Computed values

a free-standing (110) film of 6 cation layers cut from tetragonal (P42/nmc) Hf0.5Zr0.5O2 (indexed on a 3.6 × 3.6 × 5.2 Å cell, Hf and Zr in alternate planes, at -1.5% biaxial strain, bare) was studied in r2SCAN+rVV10 (remark: not checked against measurements; it may have no barrier to the lower form; only metastable), where its avg. bond length of surface O (CN = 2) equals 2.03 Å, its average Bader charge of 2-fold coordinated surface O equals -1.27 e, its avg. bond length of surface O (CN = 4) equals 2.23 Å and its average Bader charge of 4-fold coordinated surface O equals -1.34 e.

a vacuum-separated HfO2 (011) slab containing 7 cation planes and constructed from the non-centrosymmetric orthorhombic structure (space group Pca2_1) (bulk P ∥ c, clean slab) was studied in r2SCAN+rVV10 (remark: not checked against measurements; it may have no barrier to the lower form; only metastable), where its average bond length of 2-fold coordinated O at the negative polar surface equals 2.00 Å, its mean atoms-in-molecules (AIM) charge per O atom bonded to 2 cations at the negative (P−) polar face equals -1.25 e, its average bond length of 3-fold coordinated O at the negative polar surface equals 2.11 Å and its mean atoms-in-molecules (AIM) charge per O atom bonded to 3 cations at the negative (P−) polar face equals -1.31 e.